The Va_Ni defect in orthorhombic Al3 Ni5 (Cmmm, orthorhombic) (the 2a Ni site, with the a axis shorter than b) was studied in r²SCAN + defect scattering theory (remark: not checked against measurements), where its direction-averaged residual resistivity per atomic percent in the dilute limit equals 13.6 μΩ cm per at.%, its residual resistivity increase per at.% of defects along [100], dilute limit equals 12.2 μΩ cm per at.%, its specific residual resistivity along the b axis (dilute limit) equals 15.1 μΩ cm per at.% and its residual resistivity increase per at.% of defects along [001], dilute limit equals 13.6 μΩ cm per at.%.
Within r²SCAN + defect scattering theory, interstitial Al in RuAl (Pm-3m) (having pushed one Ru off its site) (remark: not checked against measurements; may not be converged with the cell's size; less reliable, as a host atom has left its site; may depend on the cell's size) is found to have a residual resistivity per atomic percent in the dilute limit of 21.6 μΩ cm per at.%.
Within RPBE + defect scattering theory, the Si_i defect in cubic Os1 Si1 (Pm-3m, cubic) (remark: not checked against measurements; a host atom left its site as it relaxed; spin-orbit coupling would change it) is found to have a residual resistivity per atomic percent in the dilute limit of 14.8 μΩ cm per at.%.
The Pt_Ni defect in cubic Ni1 Si2 (Fm-3m, cubic) was studied in LAK + defect scattering theory (remark: not checked against measurements; the real crystal may never be dilute in its defects), where its residual resistivity per atomic percent in the dilute limit equals 4.73 μΩ cm per at.%.
Within LAK + defect scattering theory, the Ti_i defect in cubic Co1 Si2 (Fm-3m, cubic) (remark: not checked against measurements) is found to have a residual resistivity per atomic percent in the dilute limit of 5.51 μΩ cm per at.%.
Si on Rh's site in Rh2Si (Pnma) (the 4c Rh site whose nearest neighbor is Si at 2.47 Å) was studied in RPBE + defect scattering theory (remark: not checked against measurements), where its direction-averaged residual resistivity per atomic percent in the dilute limit equals 56.8 μΩ cm per at.%.
The Al_Si defect in orthorhombic Si2 Ti1 (Cmcm, orthorhombic) (Si (4c), 1NN: Si, 2.51 Å) was studied in LAK + defect scattering theory (remark: not checked against measurements), where its direction-averaged residual resistivity per atomic percent in the dilute limit equals 4.28 μΩ cm per at.%.
Off-center F on Al's site in Al3Nb (I4/mmm) (the 2b Al site, D022 structure) was studied in RPBE + defect scattering theory (remark: not checked against measurements; only the initial slope, as a whole at.% may add far less), where its direction-averaged residual resistivity per atomic percent in the dilute limit equals 213 μΩ cm per at.%.